Formula & Symmetry & Functional & Magnetic moment per atom [Bohr magnetons per atom] \\
\hline
orthorhombic LaTeI & Pnma, No. 62 & r²SCAN+D4 & 0.0 \\